| Crystal | System | Functional | Remark | Result |
|---|---|---|---|---|
| gas-phase oxidative addition MoCp(CO)(NO) + SiH4 → MoH(SiH3)Cp(CO)(NO) | - | r²SCAN-D4//ωB97X-D3(BJ) (ωB97X-V for some structures) | the same calculation in ωB97M-V missed its lab check on transition metals' reaction enthalpies; the bond is only partly broken in the product | enthalpy change of the reaction at 298 K -151.4 kJ/mol |
| gas-phase reaction SnH3(iBu) → SnH2 + isobutane | - | PBE0-D3(BJ) | not checked against measurements | reaction enthalpy ΔH$_{r}$ at T = 298 K 58.2 kJ/mol; ΔrS(298 K, 1 bar) 138 J/(mol K) |
| the gas-phase reaction Hf(CH3O)(MeCp)2(CH3) → Hf(CH3O)(MeCp)(CH3) + MeCp | - | optB88-vdW//PBE0-D3(BJ) | not checked against measurements | reaction enthalpy Δ$_{r}$H at T = 298 K 370.2 kJ/mol |
| gas-phase reaction Mo(thd)3 + NH3 → Mo(NH2)(thd)2 + Hthd | thd: 2,2,6,6-tetramethyl-3,5-heptanedionato | PBE0-D3(BJ) | not checked against measurements | reaction enthalpy ΔH$_{r}$ at T = 298 K 159.5 kJ/mol; ΔrS(298 K, 1 bar) 58 J/(mol K) |
| gas-phase oxidative addition Rh(acac) + N2H4 → Rh(acac)(NH2)2 | acac: acetylacetonate | PBE0-D3(BJ)//ωB97X-D3(BJ) | the same calculation in ωB97M-V missed its lab check on transition metals' reaction enthalpies; a ground state's spin is unsure | enthalpy change of the reaction at 298 K -256.7 kJ/mol |
| gas-phase reaction In(OEt)3 → InH(OEt)2 + MeCHO | - | ωB97M(2)//PBE0-D3(BJ) | not checked against measurements | reaction enthalpy ΔH$_{r}$ at T = 298 K 75.1 kJ/mol |
| gas-phase reaction Al(EtCp)(CH3)2 → Al(cyclo[C(CH2)CHCHCHCH])(CH3)2 + CH3 | - | ωB97M(2)//PBE0-D3(BJ) | not checked against measurements | reaction enthalpy Δ$_{r}$H at T = 298 K 322.3 kJ/mol |
| VOCl$_{3}$ + SiH$_{4}$ → V(SiH$_{3}$)(OH)Cl$_{3}$ (addition, gas phase) | - | PBE0-D3(BJ)//ωB97X-D3(BJ) | not checked against measurements; a species has a lower, rearranged form | enthalpy change of the reaction at 298 K 73.0 kJ/mol |
| gas-phase reaction LaF3 + NH3 → LaF2(NH2) + HF | - | ωB97M(2)//PBE0-D3(BJ) | not checked against measurements | reaction enthalpy ΔH$_{r}$ at T = 298 K 139.5 kJ/mol |
| SiH$_{3}$ + HCl abstraction channel of the gas-phase H + SiH$_{3}$Cl reaction | - | CCSD(T)//ωB97X-D3(BJ) | - | enthalpy change of the reaction at 298 K 21.5 kJ/mol |
| gas-phase reaction Ti(OEt)4 + H2S → Ti(OEt)3(SH) + EtOH | - | CCSD(T)//PBE0-D3(BJ) | not checked against measurements | reaction enthalpy ΔH$_{r}$ at T = 298 K 32.2 kJ/mol |
| gas-phase reaction CH3CH2SH + Si(O)(OSiH3)3 → CH3CHSH + Si(OH)(OSiH3)3 | second reactant: a molecular model of a non-bridging oxygen, which is an Si-O radical; surface modeled: silica | CCSD(T)//ωB97X-D3(BJ) | not checked against measurements | enthalpy change of the reaction at 298 K -122.7 kJ/mol |
| gas-phase reaction Sc(NMe2)3 + NH3 → Sc(NH2)(NMe2)2 + HNMe2 | - | ωB97M-V//PBE0-D3(BJ) | not checked against measurements | reaction enthalpy ΔH$_{r}$ at T = 298 K -4.1 kJ/mol; Gibbs free energy of reaction at 298 K and 1 bar -13 kJ/mol; Gibbs free energy of reaction at 500 K and 1 bar -21 kJ/mol; Gibbs free energy of reaction at 700 K and 1 bar -29 kJ/mol |
| gas-phase reaction CHCCHCCF2 → CHCCHCCF + F | - | PBE0-D3(BJ) | not checked against measurements | reaction enthalpy Δ$_{r}$H at T = 298 K 445.2 kJ/mol; entropy change of the reaction at 298 K and 1 bar 148 J/(mol K) |
| gas-phase reaction Ru(acac)3 → Ru(acac)2(CH3) + CH3C(O)CHCO | acac: acetylacetonate | r²SCAN-D4//PBE0-D3(BJ) | not checked against measurements | reaction enthalpy Δ$_{r}$H at T = 298 K 240.8 kJ/mol |
| gas-phase protolysis CoCp(CO)2 + HCOOH → Co(HCOO)(CO)2 + CpH | - | CCSD(T)//ωB97X-D3(BJ) | the same calculation in ωB97M-V missed its lab check on transition metals' reaction enthalpies | enthalpy change of the reaction at 298 K 130.1 kJ/mol |